Computed values

r²SCAN+U run on CuCrO2 (copper(I) chromite) in R-3m, no. 166 finished: m_e* in the ab plane = 1.0 m0, electron effective mass m_e* along the c direction = 0.93 m0
r2SCAN meta-GGA run on Sr2NF (strontium nitride fluoride) in R-3m, no. 166 finished: m_e* in the ab plane = 0.37 m0, electron effective mass m_e* along the c direction = 0.46 m0